Computed values

| crystal | symmetry | case | method | remark | result |
|---|---|---|---|---|---|
| ZnAlSbTe | R3m | F on Te's site, in the growth that favours it most | r2SCAN+rVV10 with HSE06 band edges | - | ΔEf(q = +1) with the Fermi energy at the VBM 1.53 eV; ΔEf(q = 0) with the Fermi energy at the VBM 3.14 eV; ΔEf(q = -1) with the Fermi energy at the VBM 3.62 eV; ΔEf(q = -2) with the Fermi energy at the VBM 5.57 eV; ΔEf(q = -3) with the Fermi energy at the VBM 7.30 eV |
| Be1 Hg1 Te2 | I-42d, No. 122 | self-trapped hole (STH) | r2SCAN+rVV10 | no self-trapped carrier was found | energy gain of the trapped state over the delocalized state 0.00 eV |
| As2 Cu4 Sr1 | R-3m, No. 166 | (10-11) surface, outermost layer Cu, subsurface As | DFT (r2SCAN) | - | surface energy γ 0.8 J/m^2 |
| B1 N1 | - | C hopping between interstitial positions, zinc-blende, +2 charge state | CCSD(T) embedded in RPA+ | this method missed its lab check | 3D migration barrier 1.50 eV |